DFT results

reaction Ru(chd)(CO)3* → Ru(chd)(CO)2* + CO* on Ru(0001), chd: 1,3-cyclohexadiene by rev-vdW-DF2 (remark: this method missed its lab check) => activation barrier relative to the adsorbed reactant 0.20 eV, saddle-point energy with respect to the gaseous reactant -3.53 eV
the reaction Al(C2H5)Br2* → AlBr2* + C2H5* on Al-terminated Al3Ta(110) by r2SCAN+rVV10//rev-vdW-DF2 (remark: the same calculation in rev-vdW-DF2 missed its lab check; the saddle is mainly another motion than the bond's breaking) => activation barrier relative to the adsorbed reactant 0.68 eV, saddle-point energy with respect to the gaseous reactant -1.60 eV
splitting of CCHCHCHCCHCHC* into co-products CCHCHCHC* and CHCHC* on the (111) face of rhodium by RPBE//rev-vdW-DF2 => activation barrier relative to the adsorbed reactant 1.23 eV
reaction Mo((CH3)3CN)(N(CH3)2)* → Mo(N(CH3)2)* + (CH3)3CN* on Si-terminated Mo3Si(110) by RPBE//rev-vdW-DF2 (remark: the barrier may be too low, as DFT didn't follow the whole path) => activation barrier relative to the adsorbed reactant 1.13 eV
the reaction NH2* → NH* + H* on Si-terminated hexagonal MoSi2(10-11) by rev-vdW-DF2 (remark: this method missed its lab check) => activation barrier relative to the adsorbed reactant 1.36 eV
reaction Ir(MeCp)* → Ir(cyclo[C(CH2)CHCHCHCH])* + H* on Ir(211) by r2SCAN+rVV10//rev-vdW-DF2 (remark: the same calculation in rev-vdW-DF2 missed its lab check) => activation barrier relative to the adsorbed reactant 0.53 eV
MoO2Br2(ads) → MoO2Br(ads) + Br(ads) on Mo(110) at a Zn precoverage of 14.3 nm⁻², 1.12 nm² cell by RPBE//rev-vdW-DF2 (remark: the barrier may be far too high, as the path may not begin at the reactant's lowest pose; DFT didn't follow the whole path) => activation barrier relative to the adsorbed reactant 0.26 eV, saddle-point energy with respect to the gaseous reactant 0.34 eV
H-transfer step from adsorbed CH3CH2CH2C to the W(110) surface, CH3CH2CH2C* → CH3CH2CHC* + H* by optB88-vdW//rev-vdW-DF2 (remark: the same calculation in rev-vdW-DF2 missed its lab check) => activation barrier relative to the adsorbed reactant 0.49 eV